DFT results

r²SCAN run on sternbergite (Fe2AgS3) (Cmce, #64) finished: Ag-projected mean phonon frequency = 71 cm^-1, Fe-projected mean phonon frequency = 200 cm^-1, S-projected mean phonon frequency = 251 cm^-1
r²SCAN run on CuGdO2 (R-3m, #166), absolute temperature 300 K finished: κL ∥ a (within one 100 nm grain) = 7.3 W/(m K), b-axis κph within one 100 nm crystallite = 7.3 W/(m K), grain-interior phonon thermal conductivity parallel to c at 100 nm grain size = 8.0 W/(m K)